First-principles data

Formula, Functional, Interface energy per unit area [J/m²]
"CoSi2 on Si(110), with segregated Zr", r2SCAN, 0.67
"Sc3Si5–Si(001) interface, with interfacial Al", r2SCAN, 0.88
PdCu3–In2AsP(110) interface, r2SCAN, 0.58
ZrRu2 on Si(111), r2SCAN, -0.58
Cr–α-Ga2O3(0001) interface, r2SCAN, 1.25
Cu–InAs(110) interface, r2SCAN, 1.02
TiAl3 on O-terminated diamond(001), r2SCAN, -4.60
"Er3Si5–Si(001) interface, with interfacial Al", r2SCAN, 0.88